DFT results

single-layer CuInP2S6 with the CuInP2S6 structure, non-polar counterpart constrained to the polar unit cell, with -2% strain applied biaxially | DFT-LDA (remark: not checked against measurements) | ΔE relative to the polar state 151.96 meV per 10-atom cell
a CuInP2S6-type monolayer of CuInP2Se6, in a form with no polar shift, on the polar form's lattice | r2SCAN meta-GGA (remark: not checked against measurements) | ΔE relative to the polar state 165.54 meV per 10-atom cell